Simulation summary

Formula, Space group, Case, Theory, Work function Φ [eV]
TaMnPt2, I4/mmm, "(100) surface, 7.7 Å film", DFT-LDA, 4.91
Sc3SiSe2, Immm, "(100)-oriented surface, 7.6 Å thick film", r2SCAN+D3(BJ)-ATM+SOC, 3.59